First-principles data

bare α-Al2O3(0001), F atom (bonded to C; one of 7 alike) of intact adsorbed octafluorocyclobutane, coverage 0.73 per nm² by r²SCAN+rVV10 => bond length F-C 1.34 Å, height above the adsorbate-free surface's top heavy atom 4.7 Å
(101) surface of α-cristobalite SiO₂ with a single-silanol density of 4.9 nm⁻², F atom (in a molecule with no bond to the surface; bonded to C; one of 3 alike) of intact adsorbed CF3COOH, coverage 0.61 per nm² by r²SCAN+rVV10 => bond length F-C 1.33 Å, height above the adsorbate-free surface's top heavy atom 2.1 Å
monoclinic HfO₂(-111) hydroxylated to 2.3 bridged and 2.3 terminal OH groups/nm², F atom (bonded to C, and to Hf of the surface) of intact adsorbed hexafluorobutadiene, coverage 0.76 per nm² by r²SCAN+rVV10 (remark: a bond of the surface opens) => bond length F-C 1.34 Å, bond length F-Hf (to the surface) 2.52 Å, height above the adsorbate-free surface's top heavy atom 0.6 Å
bare Ru(0001), F atom (bonded to C; one of 3 alike) of intact adsorbed CF3COOH, coverage 0.99 per nm² by r²SCAN+rVV10 => bond length F-C 1.34 Å, height above the adsorbate-free surface's top heavy atom 3.2 Å
adsorbate-free Si(100) with buckled Si-Si dimers in a p(2×2) arrangement, F atom (bonded to C; one of 6 alike) of intact adsorbed hexafluoroacetylacetone (enol), coverage 0.85 per nm² by r²SCAN+rVV10 => bond length F-C 1.34 Å, height above the adsorbate-free surface's top heavy atom 4.0 Å
Ir(111) with one fcc-bound O atom per four top-layer Ir atoms (2×2 periodicity), F atom (bonded to C; one of 5 alike) of intact adsorbed hexafluorobutadiene, coverage 0.98 per nm² by r²SCAN+rVV10 (remark: at best metastable, as a reacted form is lower; a bond of the surface opens) => bond length F-C 1.34 Å, height above the adsorbate-free surface's top heavy atom 2.7 Å
4H-SiC [P63mc], B on Si's site next to interstitial F, 4H polytype, charge 0, Cs symmetry by HSE06 at r²SCAN's lattice (remark: the structure may be metastable in r2SCAN) => bond length F-C (at the defect) 1.461 Å, bond length B-F (at the defect) 1.515 Å
gaseous trifluoromethane (CHF3), F atom (bonded to C; one of 3 alike), isolated molecule by r²SCAN+rVV10 => bond length F-C 1.34 Å